DFT results

* AuBi₈Pt₃ (R3̄): DFT (r2SCAN) density of states N(E) averaged over approximately EF ± 0.4 eV 0.372 states/eV per atom